DFT results

At the DFT (PBEsol) level, Ag_Al at the Σ5 (210)[001] STGB in L1₂ Al₃Sc (areal solute density 1/1.12 nm⁻²) (remark: not checked against measurements) shows a solute-induced change in the work of separation per solute atom in the Rice-Wang model, solute staying where cleavage leaves it (negative = embrittling) of 0.75 eV.
According to rev-vdW-DF2, CN(ads) on Ru(0001) (1.02 nm² surface supercell) (remark: at best metastable in rev-vdW-DF2) has a φ (coverage 11.8 nm⁻²) of 8.83 eV and a q_Bader per adsorbate (average, 11.8 nm⁻²) of -0.40 e.
At the transition-state theory on rev-vdW-DF2//r2SCAN+rVV10 level, H2 adsorbed on methylated amorphous SiO2 (a model of SiOCH), with 2.8 Si-CH3 and 1.4 OH per nm², carrying the product of O-H* + MoF6 → O-MoF5* + HF (1.45 nm² cell) (remark: not checked against measurements; one patch of a glass that a learned potential made; the slab may have a lower form) shows an activation energy of non-dissociative desorption at 250 °C (Arrhenius) of 0.02 eV, a log10[k_des,mol (s⁻¹)] at 150 °C of 12.1, a log10[k_des,mol (s⁻¹)] at 250 °C of 12.2, a log10[k_des,mol (s⁻¹)] at 350 °C of 12.2 and a log10[k_des,mol (s⁻¹)] at 450 °C of 12.2.
According to harmonic transition-state theory on r2SCAN+rVV10//rev-vdW-DF2, I* + H₂O* → OH* + HI* on Al-terminated Al₃Ti(110) (remark: the same calculation in rev-vdW-DF2 missed its lab check on barriers; a lower minimum lies just before the saddle) has a log10 of the site-normalized forward rate constant in s⁻¹ at unit coverages, 200 °C of 5.5, a log10 of the site-normalized forward rate constant in s⁻¹ at unit coverages, 300 °C of 6.6 and a log10 of the site-normalized forward rate constant in s⁻¹ at unit coverages, 400 °C of 7.4.